Calculated properties

YScO2(O2) (space group Cm), O vacancy, site 2a at 0.33 0 0.1 by r2SCAN with HSE06 band edges => zero-phonon energy for electron capture at a centre of charge -1 2.89 eV, relaxation energy for electron capture in charge state -1 1.05 eV, PL band maximum ħω_max for radiative capture of a CBM electron in charge state -1 1.84 eV, emission FWHM at 300 K for electron capture in charge state -1 0.66 eV
tetragonal yttrium oxide fluoride (space group P4/nmm), Mg atom occupying an Y lattice site by r2SCAN with HSE06 band edges (remark: further charges may be stable) => zero-phonon energy for electron capture at a centre of charge 0 5.24 eV, relaxation energy for electron capture in charge state 0 1.69 eV, average phonon energy for electron capture in charge state 0 52 meV, lower-bound Huang-Rhys factor for capture of an electron by the defect with charge 0 32.3, classical electron capture barrier ΔEb (initial charge 0) 1.86 eV, PL band maximum ħω_max for radiative capture of a CBM electron in charge state 0 3.55 eV
C-type yttrium sesquioxide, Ge atom occupying an Y lattice site, site 8a at 0 0 0 by r2SCAN with HSE06 band edges => zero-phonon transition energy for hole capture by the q = -1 defect 3.11 eV, lattice relaxation energy for hole capture by the -1 charge state 1.27 eV, ⟨ħω⟩ (h⁺ capture, initial q = -1) 50 meV, lower limit of the Huang-Rhys parameter for hole capture at q = -1 25.4, classical NMP hole-capture barrier (initial charge state -1) 0.67 eV, luminescence band maximum for radiative capture of a hole by the defect with charge -1 1.85 eV
Al2TeSe2 (space group I41md), Te-site vacancy by r2SCAN+rVV10 with HSE06 band edges (remark: further charges may be stable) => zero-phonon transition energy for hole capture by the q = -1 defect 2.41 eV, lattice relaxation energy for hole capture by the -1 charge state 0.53 eV, ⟨ħω⟩ (h⁺ capture, initial q = -1) 24 meV, lower limit of the Huang-Rhys parameter for hole capture at q = -1 21.7, classical NMP hole-capture barrier (initial charge state -1) 1.68 eV, luminescence band maximum for radiative capture of a hole by the defect with charge -1 1.89 eV